Task: estimate the transition-state theory on r2SCAN+rVV10 result for the reaction C5H9O2* + H* → tBuCOOH at a full inhibitor layer of pivalic acid (bound by tBuCOOH + OH* → C5H9O2* + H2O; 3.3 per nm²) on a-HfO₂ with an OH site density of 6.7 sites/nm² (simulation cell cross-section 1.19 nm²) (remark: this method missed its lab check on layers' densities and losses; from a constrained structure, not a true saddle; one patch of a glass that a learned potential made; with estimated vibrations).
Answer: Arrhenius activation energy for the forward reaction (250 °C) 0.91 eV, log10 of the forward pre-exponential factor (in s⁻¹) at 250 °C 13.5 and common logarithm of the forward-reaction rate coefficient in s⁻¹ at 250 °C 4.7